r2SCAN on HSE06 geometries run on wurtzite GaN (P63mc), Cd on Ga's site next to interstitial Li, charge +1, spin 1/2, about Cs symmetry, nucleus: Ga with 4 N at 1.94 to 1.95 Å, 3.49 Å from the atom with the most spin finished: ⁶⁹Ga nuclear quadrupole coupling eQV_zz/h = -1.34 MHz, atomic spin population (Voronoi partitioning) = -0.002 electrons
r2SCAN on HSE06 geometries run on beta-Ga2O3 (C2/m), N-Zn pair (N_O–Zn_Ga), charge +2, spin 1, on the Ga site with 4 O at a mean 1.84 Å and the O site with 3 Ga at a mean 1.91 Å, about C1 symmetry, nucleus: Ga with 4 O at 1.78 to 2.05 Å, 2.77 Å from the atom with the most spin (remark: the ground state is unsure) finished: ⁶⁹Ga nuclear quadrupole coupling eQV_zz/h = 68.1 MHz, atomic spin population (Voronoi partitioning) = 0.020 electrons